Calculated properties

alpha-B; LDA; harmonic mean of the directional hole effective masses 0.288 m₀ [experiment: B (β-rhombohedral, R-3m): hole mass 1.8 m_e]
Al4As3P (P-43m); GGA-PBEsol; harmonic mean of the directional hole effective masses 0.257 m₀; shear modulus (VRH average) 40.97 GPa; Young's modulus E in the Hill approximation 104.2 GPa; highest zone-center phonon frequency of the computed cell 394.9 1/cm; mixing enthalpy with respect to F-43m AlP and F-43m AlAs 5.049 meV atom⁻¹; Voigt-Reuss-Hill Poisson ratio ν_VRH 0.271
InAlP2 (P-4m2), constrained to the GaAlP2 lattice; GGA-PBEsol; harmonic mean of the directional hole effective masses 0.282 m₀
antifluorite K2Te, ε_biax = -2% in the (001) plane; LDA (remark: doubtful); harmonic mean of the directional hole effective masses 4.788 m₀
rock-salt CaS, ε_biax = -0.75% in the (001) plane; LDA; harmonic mean of the directional hole effective masses 0.447 m₀; ΔE vs. the undeformed cell 1.319 meV atom⁻¹; average of the two in-plane principal stresses (tension taken as positive) -1.345 GPa
ScAlN2 (R3m), -0.8% [1-100] uniaxial strain; LDA (remark: doubtful); harmonic mean of the directional hole effective masses 2.232 m₀
HfSiC2 (P3m1), +1.6% biaxial strain in the (0001) plane, other dimensions held; GGA-PBEsol (remark: doubtful); harmonic mean of the directional hole effective masses 1.898 m₀
zinc-blende ZnSe (F-43m); rSCAN; harmonic mean of the directional hole effective masses 0.278 m₀ [experiment: hole mass 0.6 m_e (density-of-states)]
Na2Te (Fm-3m); r²SCAN; harmonic mean of the directional hole effective masses 0.734 m₀
beta-Li3Sb, +0.8% [110] uniaxial strain; PBEsol+D3; harmonic mean of the directional hole effective masses 0.272 m₀; ΔE vs. the undeformed cell 0.223 meV atom⁻¹; stress along the uniaxial loading direction (positive for tension) 0.560 GPa
Cs2AgBiCl6 double perovskite, at 4 GPa; GGA-PBEsol; harmonic mean of the directional hole effective masses 0.330 m₀
O3-NaRhO2 (R-3m), -3% biaxial strain in the (0001) plane; WC; harmonic mean of the directional hole effective masses 3.200 m₀; ΔE vs. the undeformed cell 18.85 meV atom⁻¹; average of the two in-plane principal stresses (tension taken as positive) -9.422 GPa
Mg2TeSe (Cm); LDA; harmonic mean of the directional hole effective masses 0.520 m₀; mixing enthalpy with respect to P63mc MgTe and P63mc MgSe 18.69 meV atom⁻¹
GaBNP (P3m1); GGA-PBE; harmonic mean of the directional hole effective masses 0.396 m₀
K2PdBr4 (P4/mmm), +1% [001] uniaxial strain; GGA-PBEsol (remark: doubtful); harmonic mean of the directional hole effective masses 3.392 m₀
YLuP2O8 (I-4m2); GGA-PBE (remark: doubtful); harmonic mean of the directional hole effective masses 2.988 m₀
NaNbS2 (P63/mmc), -0.5% [0001] uniaxial strain; r²SCAN; harmonic mean of the directional hole effective masses 0.614 m₀
cubic BAs; GGA-PBEsol; harmonic mean of the directional hole effective masses 0.233 m₀
sphalerite (ZnS), ε_biax = +1.6% in the (001) plane; revPBE+D3(BJ); harmonic mean of the directional hole effective masses 0.373 m₀ [experiment: unstrained ZnS (zincblende, F-43m): hole mass 0.59 m_e (300 K)]
wurtzite SiGe, -2.4% (0001) biaxial strain, out-of-plane dimension fixed; GGA-PBE; harmonic mean of the directional hole effective masses 0.194 m₀
zinc-blende CuCl (F-43m); GLLB-SC; harmonic mean of the directional hole effective masses 1.064 m₀ [experiment: hole mass 2.01 m_e (from emission band temperature shift, exciton-electron collision emission)]
AlB3N4 (P-43m); GGA-PBE; harmonic mean of the directional hole effective masses 0.653 m₀
zinc-blende AlP, uniaxial [001] strain of +2.4%, laterally clamped; LDA; harmonic mean of the directional hole effective masses 0.340 m₀; ΔE vs. the undeformed cell 4.631 meV atom⁻¹; stress along the uniaxial loading direction (positive for tension) 3.138 GPa
CdPbS2 (P-4m2); MS2; harmonic mean of the directional hole effective masses 0.830 m₀
half-Heusler TiNiSn (F-43m), at 7.5 GPa; r²SCAN; harmonic mean of the directional hole effective masses 0.850 m₀
MgZnO2 (P-4m2), ε_biax = +1.6% in the (100) plane; GGA-PBEsol; harmonic mean of the directional hole effective masses 0.788 m₀; shear modulus (VRH average) 43.31 GPa; Young's modulus E in the Hill approximation 116.3 GPa; ΔE vs. the undeformed cell 3.582 meV atom⁻¹; average of the two in-plane principal stresses (tension taken as positive) 3.471 GPa
zinc-blende AlAs; AM05; harmonic mean of the directional hole effective masses 0.228 m₀
ZrSiC2 (P3m1); r²SCAN (remark: doubtful); harmonic mean of the directional hole effective masses 0.425 m₀
anti-La2O3-type Mg3Sb2, ε_biax = -3% in the (0001) plane; GGA-PBEsol (remark: doubtful: the gap is so narrow that the bands may be inverted); harmonic mean of the directional hole effective masses 0.254 m₀ [experiment: unstrained Mg3Sb2 (hexagonal, P-3m1): hole mass 0.57 m_e (density-of-states)]
CaSeO4 (I41/a); GGA-PBEsol (remark: doubtful); harmonic mean of the directional hole effective masses 6.528 m₀
PbFCl-type CaFCl, ε_biax = +3% in the (001) plane; optB88-vdW (remark: doubtful); harmonic mean of the directional hole effective masses 1.696 m₀
rock-salt KCl (Fm-3m), at 2 GPa; LDA; harmonic mean of the directional hole effective masses 1.242 m₀